First-principles data

Compound	Case	Method	Remark	Lower bound of log10 of the TiN(100)-to-Si3N4 uptake-rate ratio at 150 °C	log10(r_TiN(100)/r_Si3N4) upper bound (150 °C)
bare TiN(100) surface relative to an amorphous Si3N4 surface with NH2 and NH densities of 4.3 and 4.3 nm⁻²	initial uptake of (2,4-dimethylpentadienyl)(ethylcyclopentadienyl)ruthenium after the inhibitor ethanol (100 Pa; a full layer wherever it stays), 10 Pa precursor partial pressure	transition-state theory on optB88-vdW//r2SCAN+rVV10 (no better than guessing on published processes)	r2SCAN+rVV10 missed its lab check on sticking probabilities; first steps on ideal surfaces, not a film's selectivity; one patch of a glass that a learned potential made; the limits are for a further step that takes 1 s or no time; the slab has a lower form; this approach missed its lab check on selectivity; uptake on Si3N4 is rough; uptake on TiN(100) is rough	-67.4	-59.4